monoclinic ZrO2 (space group P21/c), Cl on O's site next to Nb on Zr's site, in its lowest form at each charge by DFT-HSE06 (remark: the supercell may bias an open shell's anisotropy; not checked against measurements) → ΔEf (q = -1, EF = E_VBM) at a hydrostatic volume change ΔV/V0 = -1.5% 96 meV, ΔEf (q = -1, EF = E_VBM) at a hydrostatic volume change ΔV/V0 = +1.5% -106 meV, ΔE_form (-2% biaxial strain, (001) plane, q = -1, EF at VBM) 556 meV, ΔE_form (+2% biaxial strain, (001) plane, q = -1, EF at VBM) -459 meV, formation energy relative to the unstrained crystal at -1% strain under [100] uniaxial stress, charge -1, Fermi energy at the valence band edge 54 meV, formation energy relative to the unstrained crystal at +1% strain under [100] uniaxial stress, charge -1, Fermi energy at the valence band edge -61 meV